DFT results

Compound, Symmetry, System, Method, Result
ordered NbAs0.25P0.75, Pmm2, (001) plane strained biaxially by -4.5%, DFT (LDA), electronic DOS in a window of about ±0.2 eV centered on the Fermi energy 0.245 states/eV per atom
Sr2CuAl, R3m, on the lattice of Sr2PtAl, OFR2, electronic DOS in a window of about ±0.2 eV centered on the Fermi energy 0.983 states/eV per atom; average Fermi velocity 3.146 10⁵ m/s